Computed values

At the r²SCAN+rVV10 level, KCrTe2 (space group P-3m1) shows a formation energy from the elements of -0.81 eV/atom.